Calculated properties

Q: What does r2SCAN meta-GGA give for an O atom (neighbours Ga at 1.85 Å (which has 4 O), In at 2.12 Å (5 O), In at 2.19 Å (4 O); 3.22 Å from the defect) at an O vacancy (charge +1; the missing O was bonded to 1 In and 3 Zn; nearest metals Zn at 1.9 Å, Zn at 2.0 Å, In at 2.2 Å, Zn at 2.4 Å and Ga at 3.4 Å) in amorphous InGaZnO4 (remark: a learned potential made the glass; it may ionize in a larger cell; this form is never the stable one in HSE06)?
A: The s-orbital spin population in the atom's PAW sphere is 0.011 electrons and the p-projected spin density integrated over the atomic PAW sphere is 0.037 electrons.